Calculated properties

Calculations on triclinic AlF₇Hf (space group P-1, triclinic) with r2SCAN+rVV10 yield a net magnetization of 0.00 μB/atom.
Calculations on monoclinic BCu₃O₅ (space group P2₁/c, monoclinic) with r²SCAN yield a net magnetization of 0.00 μB/atom.